PET-OMat-S (machine-learned potential) run on V2IrCo2 (P4/mbm) finished: average volume per atom = 12.3 A^3/atom